Q: What does PBEsol give for a (100)-oriented slab of YPd2Au8 (about 7 Å thick, orientation given in the ordered crystal's axes, with lithium in place of the outermost gold) (remark: doubtful)?
A: The density of states within about 0.2 eV of the Fermi level is 0.414 states/eV per atom.

Q: What does r2SCAN give for Fe5CoPt4 in #47?
A: The density of states within about 0.4 eV of the Fermi level is 0.668 states/eV per atom, the spin polarisation near the Fermi level is -64.51 % and the largest spin moment on one atom is 3.319 μB.

Q: What does HSEsol+SOC give for a (110)-oriented surface of TiV2Mo in #216 (thickness t = 4.3 Å) (remark: doubtful: it includes the strain energy of another functional's geometry)?
A: The surface energy is 2.57 J/m2.

Task: estimate the LDA result for Sn substituting for Si (site 1 of 2) in two-layer pseudowollastonite (CaSiO3) in C2/c (1 in 6) (remark: doubtful: it includes the strain energy of another functional's geometry).
Answer: substitution energy 5.53 eV

Q: What does HSE06 give for La3Ni4Si2 in #12?
A: The computed band gap is 0.00 eV.

Q: What does PBEsol give for a (001)-oriented surface of Zr2AuC in #63 (thickness t = 7.0 Å)?
A: The surface energy is 1.82 J/m2.

Q: What does LMBJ give for Li2MgMnF6 in #146?
A: The largest spin moment on one atom is 4.706 μB.

Q: What does HSE12s give for the (100) surface of TiW3N4 in Imm2 (5.7 Å film)?
A: The work function is 4.66 eV.

Q: What does PBEsol+DMFT give for substitutional Al on the Pt site (AlPt) (next to 12 Pt) in Pt7Pd in #225 (substituted fraction x = 1/28)?
A: The largest lasting moment of a d shell in the paramagnet is 0.089 μB and the largest instantaneous moment of a d shell is 0.784 μB.

Q: What does HSE06 give for platinum monoboride in #69?
A: The density of states within about 0.4 eV of the Fermi level is 0.083 states/eV per atom.

Task: estimate the r2SCAN result for a (100)-oriented surface of ZrMn2B2 in #139 (thickness t = 8.4 Å).
Answer: density of states within about 0.2 eV of the Fermi level 0.496 states/eV per atom, spin polarisation near the Fermi level -2.57 % and largest spin moment on one atom 3.610 μB

Task: estimate the MACE-MPA-0 (machine-learned potential) result for a (11-20)-oriented surface of InSnBr3 in #148 (thickness t = 7.8 Å).
Answer: surface energy 0.09 J/m2

Q: What does HSE06 give for a neutral Mg vacancy in MgCoF5 in C2/c (28-atom cell, from the pure elements) (remark: not the ground state; doubtful: it includes the strain energy of another functional's geometry)?
A: The defect formation energy is 13.69 eV.

Q: What does PBEsol give for a (010)-oriented surface of ordered Mg0.5Cd0.25Zn0.25Se in #8 (thickness t = 4.2 Å)?
A: The ionization energy is 6.18 eV.

Task: estimate the r2SCAN result for Cu2CdSiSe3Te in #8.
Answer: hole mass (harmonic mean over directions) 0.269 m_e

Task: estimate the M05-2X result for neutral antisite C on the N sublattice (CN) in HgC4N2H4Br2 in #12 (26 atoms/cell).
Answer: computed gap between filled and empty levels 3.999 eV, net spin moment of the cell 1 μB and largest spin moment on one atom 0.358 μB

Q: What does r2SCAN give for Zr6Al2P in #189?
A: The lattice constant a is 7.587 Å and the lattice constant c is 3.697 Å.

Task: estimate the PBEsol result for a (010)-oriented slab of silver(II) fluoride (ca. 11 Å thick, outermost fluorine exchanged for bromine).
Answer: work function 6.21 eV

Q: What does PBEsol give for a neutral As-on-Sb antisite in In4PAs2Sb in P-42m (32-atom cell, from the pure elements)?
A: The defect formation energy is -0.41 eV.

Q: What does HISS+SOC give for a (001)-oriented surface of SrSnF6 in #225 (thickness t = 17.5 Å)?
A: The computed smallest direct gap is 8.620 eV.

Task: estimate the GFN1-xTB (tight binding) result for LiCuAg2Cl4 in #121.
Answer: bulk modulus 41 GPa

Q: What does PBEsol give for the (11-20) surface of CuZnAs in P63mc (4.1 Å film)?
A: The ionization energy is 5.68 eV.

Task: estimate the HSE06 result for a neutral vacancy on the Pb sublattice (VPb) (site 1 of 3) in Pb3TiSn2O9 in #156 (30 atoms/cell).
Answer: computed widest gap near the Fermi level 3.372 eV, computed gap between filled and empty levels 0.000 eV, net spin moment of the cell 2 μB and largest spin moment on one atom 0.228 μB

Task: estimate the PBEsol result for the (100) surface of Sn5Se5S in C2/m (18.3 Å film).
Answer: density of states within about 0.2 eV of the Fermi level 0.456 states/eV per atom